Computed values

| Formula | Space group | Case | Functional | Result |
|---|---|---|---|---|
| (010) MgLa2Pt2Al3 surface | No. 8 | 6.5 Å thick film | HSE | work function 3.37 eV |
| Nb2W2Mo | Fmm2 | (110) surface, 7.8 Å film | r2SCAN+SOC | work function 4.01 eV |
| Cu4Al | - | (110) slab, around 12 Å thick, {210} surface in the parent cubic setting, substitutional Pt on the outermost Cu sites | GGA-PBEsol | density of states within about 0.2 eV of the Fermi level 0.334 states/eV per atom |
| ordered In0.375Ga0.25Al0.375As | No. 16 | Sn-on-In substitution (site 2 of 3), site fraction 1/6 | HSE | calculated widest gap near the Fermi level 1.070 eV; calculated gap between filled and empty levels 0.000 eV |